{"compound": "orthorhombic K₄Ag₂SbBi", "space_group": "Amm2, #38", "system": "neutral potassium vacancy (site 2 of 2), vs. pure elements, 32 atoms/cell", "method": "r²SCAN", "E_f [eV]": 1.82}